DD-PBE0 on HSE06 geometries predicts that P on Hf's site in monoclinic HfO2 (P21/c) (charge 0, spin 1/2, about C1 symmetry) (remark: this charge is never the stable one) has a net spin on all the Hf atoms of 0.02 electrons, a net spin on all the O atoms of 0.42 electrons and a net spin on all the P atoms of 0.56 electrons.